First-principles data

α-Sn, (311) facet, 7.9 Å slab, dangling bonds saturated with H | r2SCAN+rVV10 | ionization energy: 5.02 eV
Na2Ga2SSe3 (C2), neutral Ga vacancy, 48-atom cell, from the pure elements | PET-OMat-S+D3(BJ) (machine-learned potential) | formation enthalpy: 3.22 eV
KFeFCl₂ (P4/mmm), Ba atom occupying a K lattice site, 1 out of 6 | HSE12 (remark: doubtful) | calculated largest spacing between adjacent energy levels near the Fermi level: 2.680 eV
CuAl₅ (P4/mmm), (101) facet, slab thickness = 13.6 Å | DFT (r2SCAN) | E_surf: 1.11 J/m2
rock-salt CaO (Fm-3m), Ge substituting for O, 3.7% Ge | hybrid DFT (HSE06) | calculated largest spacing between adjacent energy levels near the Fermi level: 1.688 eV | calculated ε(lowest unoccupied) − ε(highest occupied): 0.714 eV | net magnetic moment of the simulation cell (spin only): 2 μB | largest single-site spin moment (m_max): 0.726 μB [expt.: undoped CaO (NaCl type, Fm-3m): band gap 7.0 eV (approximate value)]
SnGe₁₃ (P1), Sb atom occupying a Ge lattice site (site 12 of 13), 1 out of 26 | DFT (PBEsol) | ΔE_sub: 0.75 eV
SrZn₂F₆ (P3̄1m) | DFT (r2SCAN) | calculated band-gap energy: 5.56 eV
Bi₂S₃O₁₂ (C2/c), Ge atom occupying a Bi lattice site, 1 out of 4 | DFT (PBEsol) | net magnetic moment of the simulation cell (spin only): 1 μB
MgPbSe₂ (C2/m), (100) facet, slab thickness = 16.2 Å | rVV10 | calculated band-gap energy: 0.79 eV
MgCd₄Zn₃O₈ (P3m1), neutral Zn on the Cd site (site 2 of 4), 48-atom host supercell, chemical potentials taken from the elemental phases | DFT-LDA (remark: doubtful: it includes the strain energy of another functional's geometry) | formation enthalpy: -0.93 eV
ordered BaGa₀.₅Al₀.₅ (R3m), neutral Ga vacancy, supercell of 28 atoms | BEEF-vdW | DOS within ~0.4 eV of E_F: 0.972 states/eV per atom
Sc₁₀HfZrAg₈ (I4/mmm) | DFT (r2SCAN) | DOS within ~0.4 eV of E_F: 0.954 states/eV per atom | mixing energy relative to Sc₅HfAg₄ and Sc₅ZrAg₄ in the P4/mmm structure: 0.279 meV atom⁻¹